Simulation summary

tetragonal Na₂InAlS₄ (I-4) was studied in r2SCAN, where its single-crystal elastic constant C13 equals 32.51 GPa, its single-crystal elastic constant C33 equals 29.74 GPa, its single-crystal elastic constant C44 equals 21.29 GPa, its Voigt-Reuss-Hill Poisson ratio ν_VRH equals 0.344, its speed of sound (longitudinal, polycrystalline) equals 4.349 km s⁻¹ and its shear sound speed (polycrystalline) equals 2.119 km s⁻¹.
Within PBEsol, tetragonal LiZn₂AlO₄ (I-42m) is found to have a single-crystal elastic constant C13 of 109.7 GPa, a single-crystal elastic constant C33 of 158.3 GPa, a single-crystal elastic constant C44 of 77.66 GPa, a Voigt-Reuss-Hill Poisson ratio ν_VRH of 0.329, a speed of sound (longitudinal, polycrystalline) of 6.524 km s⁻¹ and a shear sound speed (polycrystalline) of 3.297 km s⁻¹.
Within PBEsol, tetragonal MgCd₂Zn₂O₅ (I-4m2) is found to have a single-crystal elastic constant C13 of 114.4 GPa, a single-crystal elastic constant C33 of 147.0 GPa, a single-crystal elastic constant C44 of 42.68 GPa, an optical transition energy (median) of 4.003 eV, a Voigt-Reuss-Hill Poisson ratio ν_VRH of 0.392 and a speed of sound (longitudinal, polycrystalline) of 5.331 km s⁻¹.
Within r2SCAN, InBPSb (P3m1) is found to have a single-crystal elastic constant C13 of 27.42 GPa, a single-crystal elastic constant C33 of 211.1 GPa, a single-crystal elastic constant C44 of 36.38 GPa, a Voigt-Reuss-Hill Poisson ratio ν_VRH of 0.233, a hardness (Vickers, empirical estimate) of 7.572 GPa and a speed of sound (longitudinal, polycrystalline) of 5.219 km s⁻¹.
trigonal NaAlSe₂ (P-3m1) was studied in PBEsol, where its single-crystal elastic constant C13 equals 19.81 GPa, its single-crystal elastic constant C33 equals 88.97 GPa, its single-crystal elastic constant C44 equals 23.61 GPa, its Voigt-Reuss-Hill Poisson ratio ν_VRH equals 0.247, its speed of sound (longitudinal, polycrystalline) equals 4.721 km s⁻¹ and its shear sound speed (polycrystalline) equals 2.735 km s⁻¹.
Within PBEsol, rhombohedral Cu₃TaS₃Te (R3m) is found to have a single-crystal elastic constant C13 of 31.59 GPa, a single-crystal elastic constant C33 of 74.98 GPa, a single-crystal elastic constant C44 of 34.61 GPa, a Voigt-Reuss-Hill Poisson ratio ν_VRH of 0.240, a speed of sound (longitudinal, polycrystalline) of 3.745 km s⁻¹ and a shear sound speed (polycrystalline) of 2.189 km s⁻¹.
trigonal Ti₂MnF₉ (P-3m1) was studied in PBEsol, where its single-crystal elastic constant C13 equals 79.32 GPa, its single-crystal elastic constant C33 equals 115.7 GPa, its single-crystal elastic constant C44 equals 59.94 GPa, its largest atomic spin magnetic moment equals 4.292 Bohr magnetons, its Voigt-Reuss-Hill Poisson ratio ν_VRH equals 0.333 and its speed of sound (longitudinal, polycrystalline) equals 6.806 km s⁻¹.
tetragonal Ba₅Bi₂OSe (P4/mmm) (constrained to the Ba₅Bi₂OTe lattice) was studied in r2SCAN, where its single-crystal elastic constant C13 equals 15.99 GPa, its single-crystal elastic constant C33 equals 52.92 GPa, its single-crystal elastic constant C44 equals 17.99 GPa, its Voigt-Reuss-Hill Poisson ratio ν_VRH equals 0.230, its speed of sound (longitudinal, polycrystalline) equals 3.168 km s⁻¹ and its shear sound speed (polycrystalline) equals 1.876 km s⁻¹.
tetragonal Be₄MgTe₅ (I-4m2) was studied in PBEsol, where its single-crystal elastic constant C13 equals 38.94 GPa, its single-crystal elastic constant C33 equals 91.16 GPa, its single-crystal elastic constant C44 equals 31.05 GPa, its optical transition energy (median) equals 5.059 eV, its Voigt-Reuss-Hill Poisson ratio ν_VRH equals 0.273 and its speed of sound (longitudinal, polycrystalline) equals 4.403 km s⁻¹.
Within LDA, hexagonal Na₂NbVS₄ (P-6m2) is found to have a single-crystal elastic constant C13 of 44.64 GPa, a single-crystal elastic constant C33 of 163.2 GPa, a single-crystal elastic constant C44 of 50.34 GPa, a Voigt-Reuss-Hill Poisson ratio ν_VRH of 0.238, a speed of sound (longitudinal, polycrystalline) of 6.426 km s⁻¹ and a shear sound speed (polycrystalline) of 3.770 km s⁻¹.
Within BEEF-vdW, tetragonal CuTlO₂ (P-4m2) is found to have a single-crystal elastic constant C13 of 74.61 GPa, a single-crystal elastic constant C33 of 61.71 GPa, a single-crystal elastic constant C44 of 2.46 GPa and a Voigt-Reuss-Hill Poisson ratio ν_VRH of 0.452.
Within r2SCAN, tetragonal Ba₂ScAgO₄ (P4/mmm) is found to have a single-crystal elastic constant C13 of 45.18 GPa, a single-crystal elastic constant C33 of 194.9 GPa, a single-crystal elastic constant C44 of 15.20 GPa, a Voigt-Reuss-Hill Poisson ratio ν_VRH of 0.326, a speed of sound (longitudinal, polycrystalline) of 4.947 km s⁻¹ and a shear sound speed (polycrystalline) of 2.514 km s⁻¹.